{"compound": "HCO on the (111) surface of nickel", "method": "RPBE//rev-vdW-DF2", "remark": "the same calculation in rev-vdW-DF2 missed its lab check", "formation energy (gas-phase references: CH4, H2O, H2) [eV]": 2.17}
{"compound": "Ir adatom on the (111) surface of fcc Ir", "system": "in a larger cell of 150 sites, ideal cut", "method": "DFT (PBEsol)", "remark": "not checked against measurements", "formation energy relative to the bulk [eV]": 2.05}